Simulation summary

With r2SCAN, we obtain for Ta4Mo3 (C2/m) an unscreened Drude plasma frequency ħω_p of 6.39 eV, a minimum unscreened ħω_p over polarizations of 5.21 eV, a lowest plasmon energy ħω_pl of 14.56 eV, a plasmonic FOM (−Re ε/Im ε) at 633 nm of 0.00, a percentage of solar radiation absorbed by an opaque slab of 36 % and a visible light transmittance of a 10 nm film of 19 %.
Calculations on Cr₈Rh (I4/mmm) with r2SCAN+SOC yield an anisotropy constant K of -1.09 MJ/m³ and a magnetic anisotropy energy (MAE) of -0.10 meV per magnetic atom.